Computed values

We ran r²SCAN on HSE06 geometries on W substituting for Hf in ferroelectric orthorhombic HfO2 (charge +1, spin 1/2, about C1 symmetry) (remark: the electron may be partly the host's own) and found that its total hafnium spin population is 0.04 electrons, its total oxygen spin population is 0.22 electrons and its total tungsten spin population is 0.74 electrons.